Compound & Case & Method & Remark & Result \\
\hline
a-In–Ga–Zn–O with cation ratio In:Ga:Zn = 3:2:1 & O atom (bonded to 3 Ga and 1 Zn; 3.20 Å from the defect) at interstitial H (charge +1; as a hydroxyl; nearest metals Zn at 2.4 Å, In at 2.6 Å, Zn at 2.8 Å, Ga at 3.2 Å and Ga at 3.4 Å) & HSE06 on r2SCAN geometries & such values missed their lab check; a learned potential made the glass & oxygen-17 quadrupolar coupling C_Q 4.43 MHz \\
a-In–Ga–Zn–O with cation ratio In:Ga:Zn = 1:4:1 & O atom (neighbours Ga at 1.87 Å (which has 5 O), Ga at 1.89 Å (5 O), In at 2.14 Å (6 O); 2.59 Å from the defect) at an O vacancy holding one H (charge -1; as H on metal; the missing O was bonded to 2 Ga; nearest metals Ga at 1.9 Å, Ga at 2.3 Å, Zn at 2.6 Å, Ga at 2.9 Å and Zn at 3.0 Å) & LAK on r2SCAN geometries & such values missed their lab check; a learned potential made the glass; metals trap two of the electrons, and in HSE06 such forms are almost never as stable as charge +1 & oxygen-17 quadrupolar coupling C_Q 3.60 MHz; EFG asymmetry parameter η 0.64 \\